First-principles data

formula  symmetry  system  method  remark  result
LiTi3Cl8  Cm  -  HSE06  -  computed electronic band gap of a single layer 0.80 eV
CdIn4As4Se  R3m  neutral missing Se atom (v_Se), Se-rich growth conditions  r²SCAN+rVV10  -  E_form 2.85 eV
Th2N2Te(001) surface  I4/mmm  outermost layer half a plane of Te, subsurface Th  r2SCAN  -  unoccupied surface-state position below the conduction band edge 0.32 eV; average surface stress (f_xx + f_yy)/2 (positive in tension) 0.3 N/m
defect chalcopyrite CdAl2Te4  I-4  In on Cd's site  HSE06  -  transition level ε(+/0) measured from the VBM 1.90 eV; transition level ε(+/0) measured down from the CBM 0.68 eV; transition level ε(0/−) measured from the VBM 1.92 eV; transition level ε(0/−) measured down from the CBM 0.65 eV
dibarium silicide (Ba2Si)  Pnma  neutral missing Si atom (v_Si), Si-rich growth conditions  r2SCAN  -  formation energy before geometry optimization 1.86 eV
IrWTe4  Cm  -  HSE06  -  computed electronic band gap of a single layer 1.15 eV
MgCd2S3(310) surface  Cmc21  outermost layer MgCd2S3, subsurface MgCd2S3, from the bulk band edges  HSE06  -  electron affinity (EA) 4.03 eV
molybdenum(VI) oxide-II  -  Mo-site Sb (Sb_Mo)  r²SCAN+rVV10 with HSE06 band edges  -  transition level ε(0/−) measured from the VBM 2.06 eV; transition level ε(0/−) measured down from the CBM 1.22 eV
NbIrSi  Pnma  (001) surface, ending in Nb over Si  r2SCAN  -  average surface stress (f_xx + f_yy)/2 (positive in tension) 2.9 N/m
SnxNb1−xSe2 (x = 0.952)  P-3m1  statistically disordered mixed crystal  r²SCAN+rVV10  -  ΔE_f -0.46 eV per atom
wurtzite cadmium selenide  -  Se interstitial (Se_i)  HSE06  -  free-to-bound emission linewidth at room temperature (electron capture in charge state +1) 0.33 eV
high-temperature yttrium borohydride  -  H interstitial (H_i), equilibrated with the crystal's decomposition phases  r²SCAN with HSE06 band edges  further charges may be stable  formation energy for E_F in the middle of the band gap 1.11 eV